Simulation summary

rutile TiO2 with 1 Ti replaced by P and 1 O by N in a supercell of 16 formula units, lowest arrangement found, stress-free, space group Cm by HSE06 on r2SCAN+rVV10 geometries (remark: not checked against measurements; the rutile cell is partly reconstructed; the rutile cell can't hold a distortion that may lower it) → computed band-gap energy 3.47 eV
Sc-doped monoclinic Hf0.5Zr0.5O2 (P21/c) with Sc on 12.5% of cation sites and charge-compensating vacancies on 3.12% of O sites, clamped to the polar phase's (111) plane at +2% biaxial strain, in its own lowest orientation, one quasi-random Hf14Zr14Sc4O62 cell by HSE06 on r2SCAN+rVV10 geometries (remark: not checked against measurements) → computed band-gap energy (counting any defect levels) 5.13 eV
Ca-doped tetragonal (P42/nmc) ZrO2 with Ca on 6.25% of cation sites and compensating vacancies on 3.12% of O sites, clamped to the polar phase's (001) plane at +2% biaxial strain, in its own lowest orientation, one quasi-random Zr30Ca2O62 cell by r2SCAN+rVV10 (remark: not checked against measurements; the tetragonal cell is distorted, and is tetragonal only on average) → computed band-gap energy (counting any defect levels) 4.24 eV
Mg:HfO2 in the antipolar Pbca phase, 3.12 cation% Mg, with compensating V_O on 1.56% of O sites, clamped to the polar phase's (001) plane at +2% biaxial strain, in its own lowest orientation, one quasi-random Hf31MgO63 cell by HSE06 on r2SCAN+rVV10 geometries (remark: not checked against measurements) → computed band-gap energy (counting any defect levels) 5.55 eV
polar Pca2₁ ZrO2 containing Er on 6.25% of cation sites together with compensating O-site vacancies on 1.56% of O sites, clamped to the polar phase's (111) plane at 0% biaxial strain, in its own lowest orientation, one quasi-random Zr30Er2O63 cell by r2SCAN (remark: not checked against measurements; 4f levels left out) → computed band-gap energy (counting any defect levels) 3.80 eV
polar Pca2₁ Hf0.5Zr0.5O2 containing Ca on 6.25% of cation sites together with compensating O-site vacancies on 3.12% of O sites, (001) film at 0% biaxial strain, one quasi-random Hf15Zr15Ca2O62 cell by HSE06 on r2SCAN+rVV10 geometries (remark: not checked against measurements) → computed band-gap energy (counting any defect levels) 5.09 eV
Ba/Ta-codoped HfO2 in the antipolar Pbca phase, 3.12 cation% Ba and 6.25 cation% Ta, stress-free, one quasi-random Hf29Ta2BaO64 cell by r2SCAN (remark: not checked against measurements) → computed band-gap energy (counting any defect levels) 3.76 eV
wurtzite AlN with Sr on 4.17% of the cation sites and Ge on 4.17% of the cation sites, stress-free, one quasi-random Al44Sr2Ge2N48 cell by HSE06 on r2SCAN+rVV10 geometries (remark: this method missed its lab check) → computed band-gap energy (counting any defect levels) 4.48 eV
wurtzite GaN alloyed with Mg and Zr at 8.33% and 8.33% of the cation sites, respectively, (0001) film at 0% biaxial strain, one quasi-random Ga40Mg4Zr4N48 cell, uniform polarization reversal through the layered hexagonal structure by HSE06 on r2SCAN+rVV10 geometries → computed band-gap energy (at the transition state) 2.87 eV
layered hexagonal (held flat) ZnS with Mg on 4.17% of the cation sites, stress-free, one quasi-random Zn46Mg2S48 cell by LDA (remark: the same calculation in HSE06 missed its lab check) → computed band-gap energy (counting any defect levels) 1.15 eV
bilayer of GaSe-type GaInS2 (S-In-Ga-S from the bottom) on ZrS2 in AbC BaaB stacking, sites lettered from the bottom, anions in capitals, strained to a common lattice by HSE06 on r2SCAN+rVV10 geometries (remark: not checked against measurements) → computed band-gap energy 1.91 eV
ZrO2 with the monoclinic P21/c structure and dual cation substitution by Y (6.25%) and V (6.25%), stress-free, one quasi-random Zr28Y2V2O64 cell by HSE06 (remark: not checked against measurements) → computed band-gap energy (counting any defect levels) 3.57 eV
N-substituted t-phase HfO2 (space group P42/nmc), 3.12% of anion sites N, 1.56% of O sites vacant for charge compensation, clamped to the polar phase's (001) plane at -2% biaxial strain, in its own lowest orientation, Hf32O61N2 cell by r2SCAN (remark: not checked against measurements; the tetragonal cell is distorted, and is tetragonal only on average) → computed band-gap energy (counting any defect levels) 4.18 eV
polar orthorhombic (Pca21) HfO2 with Ba on 6.25% of the cation sites and Mo on 6.25% of the cation sites, stress-free, one quasi-random Hf28Ba2Mo2O64 cell, uniform polarization reversal with oxygen crossing the cation planes, through Pbcm by HSE06 on r2SCAN+rVV10 geometries → computed band-gap energy (at the transition state) 2.88 eV
cation–anion codoped Pca2₁ HfO2 (Al on 6.25% of cation sites, H on 3.12% of anion sites), stress-free, one quasi-random Hf30Al2O62H2 cell by HSE06 on r2SCAN+rVV10 geometries (remark: not checked against measurements) → computed band-gap energy (counting any defect levels) 5.83 eV
bilayer of GaSe-type Ga2SeTe (Se-Ga-Ga-Te from the bottom) in AbbA BaaB stacking, sites lettered from the bottom, anions in capitals by rev-vdW-DF2 (remark: not checked against measurements) → computed band-gap energy 0.81 eV